First-principles data

zinc blende Al0.83Sc0.17N with La on 4.17% of the cation sites, stress-free, one quasi-random Al38Sc8La2N48 cell
functional: DFT-r2SCAN
remark: not checked against measurements
lattice constant a: 4.503 Å

vapor-phase conversion of Mo(CO)5 into Mo(SiH2Cl)Cl(CO)5 via SiH2Cl2 oxidative addition
functional: ωB97M-V//ωB97X-D3(BJ)
Eckart tunneling factor at the highest transition state (100 °C): 1
Eckart tunneling factor at the highest transition state (200 °C): 1
Eckart tunneling factor at the highest transition state (300 °C): 1
Eckart tunneling factor at the highest transition state (400 °C): 1

Ru in P63/mmc, magnesium solute on a ruthenium site at an edge ⟨a⟩ dislocation on the basal plane, Burgers vector 1/3⟨11-20⟩, line along ⟨1-100⟩, glide plane (0001), one defect per 9.3 Å of line
functional: r2SCAN on PBEsol geometries
remark: this method missed its lab check in other metals
binding energy to the dislocation (positive if they attract): 1.72 eV

dissociative ionization of gas-phase CoOI by electron impact to give CoO⁺ + I + 2e⁻
functional: CCSD(T)//ωB97X-D3(BJ)
remark: not checked against measurements
thermochemical threshold energy at 0 K: 11.44 eV

I adatom on O-precovered, Al-terminated RuAl(100) (20.5 O/nm²), 1.07 nm² cell
functional: rev-vdW-DF2
remark: the surface itself rearranges; the layer rearranges into a lower form than its reference; may include a further rebuilding of the surface
shortest bond from adsorbate I to surface Al: 2.61 Å

anatase-type TiO2 with a clean exposed (101) plane, ordered monolayer of the phosphonic acid C4H11O3P (R-PO(OH)2 → RPO3H* + H*, R = butyl, H* on a surface anion), 5.17 molecules per nm², 2 per cell
functional: optB88-vdW on rev-vdW-DF2 geometries
remark: not checked against measurements; protons moved, so the layer isn't quite the equation's product
reaction energy per molecule (from the uncoated surface and the gas, negative if favourable): -2.42 eV

ZnInGaO4 in R3m, Sc on In's site, ordered model, neutral, 1e20 defects/cm³
functional: HSE06 (partly with r2SCAN force constants) + T-matrix and Boltzmann transport
remark: the same calculation in r2SCAN missed its lab check; the real, disordered material conducts heat much less well
mean phonon-defect scattering rate (0.5 THz): 0.0055 ns⁻¹
mean phonon-defect scattering rate (1 THz): 0.087 ns⁻¹
mean phonon-defect scattering rate (1.5 THz): 0.47 ns⁻¹
mean phonon-defect scattering rate (2 THz): 1.3 ns⁻¹
mean phonon-defect scattering rate (3 THz): 19 ns⁻¹
mean phonon-defect scattering rate (4 THz): 14 ns⁻¹

interstitial atom of Cl sitting inside the free-standing BiOCl monolayer
functional: dielectric-dependent range-separated hybrid r2SCAN
remark: the defect holds the carrier little better than the perfect sheet does; the same atoms are lower as another defect; a charge is only barely stable; such values missed their lab check
transition level above valence band (+2/+1): 0.60 eV
transition level below conduction band (+2/+1): 4.33 eV
transition level relative to the vacuum level (+2/+1): -8.21 eV

pseudomorphic W overlayer on Ag(110)
functional: r2SCAN+rVV10
remark: this method missed its lab check on wetting
energy per atom to add monolayer 1 from the unstrained bulk metal (negative if it wets): 3.89 eV
energy per atom to add monolayer 2 from the unstrained bulk metal: -0.45 eV
energy per atom to add monolayer 3 from the unstrained bulk metal: 0.10 eV
change in surface energy from the first monolayer, against the bulk metal: 5.30 J/m²
binding energy per atom of the first monolayer against free atoms (positive if bound): 4.46 eV
energy per atom to bury the first monolayer under the substrate's top layer: -0.95 eV

elementary step SiI3N(C(CH3)(NCH(CH3)2))(CH(CH3)2)* → SiI2N(C(CH3)(NCH(CH3)2))(CH(CH3)2)* + I* over CoSi2(111) with Si termination
functional: rev-vdW-DF2
remark: this method missed its lab check; a lower, chelated state may have been missed
activation barrier from the adsorbed reactant: 0.29 eV

protonolysis channel of the gas-phase PtCl2(CO)2 + CH3CH(CH3)OH reaction leading to Pt(CH3CH(CH3)O)Cl(CO)2 + HCl
functional: PBE0-D3(BJ)//ωB97X-D3(BJ)
remark: the same calculation in ωB97M-V missed its lab check on transition metals' reaction enthalpies
reaction enthalpy at 298 K: 75.3 kJ/mol

rearranged hydroxylated hexagonal La2O3(0001) surface with OH groups, after substitution of F for 10.0 OH per nm², 1.20 nm² cell
functional: r2SCAN+rVV10
remark: a rebuilt layer, which a real surface needn't reach; from a provisional projection
mean F-La ICOHP (added F bonded to 3 La): -2.52 eV
mean F-La bond order ICOBI (added F bonded to 3 La): 0.28